First-principles data

At the MACE-MPA-0 (machine-learned potential) level, Mg2CdHgSe4 [Pm, monoclinic] (+0.5% (100) biaxial strain) shows a cell volume per atom of 30 Å3/atom.
According to PBEsol, NaMgAsO4 [I-4, tetragonal] has a lowest optical phonon frequency at Γ (imaginary shown as negative) of 142.7 cm^-1.